Calculated properties

At the r²SCAN ΔSCF on r²SCAN+rVV10 geometries level, a surface Hf atom (bonded to 5 O and N, and to S of the adsorbate; 1.2 Å below the adsorbate-free surface's top heavy atom) beside intact adsorbed EtSH on aminated monoclinic HfO2(001), with 3.8 bridging NH2 and 3.8 bridging OH per nm² (coverage 0.95 per nm²) (remark: its lab check passed, but had no case like this; the surface is metastable, as it has a lower form; less sure for a transition metal in a compound) shows a Hf 4f7/2 CLS relative to the substrate component of -0.20 eV, an initial-state contribution to the substrate-referenced hafnium 4f7/2 binding-energy shift of -0.28 eV and a Hf 4f7/2 XPS shift due to final-state effects, measured from the substrate's own peak of 0.08 eV. According to HSE06 ΔSCF on r²SCAN+rVV10 geometries, a Hf atom (in ClH2HfO2; bonded to 2 O and Cl, and to 2 O of the surface) of the adsorbed product of the step O-HfCl2(OH)* + H2O → O-HfCl(OH)2* + HCl (earlier: HfCl4 binds at O-H and loses Cl as HCl, then H2O replaces the grafted group's Cl with OH, releasing HCl) on low-cristobalite SiO2 (101) facet terminated by single silanols at 4.9/nm² (adsorbed at an areal density of 0.61/nm²) (remark: not checked against measurements; the product may have lower forms; less sure for a transition metal in a compound) has a XPS chemical shift of Hf 4f7/2 vs. Hf bonded to 4 Cl in HfCl4(g) of -1.14 eV.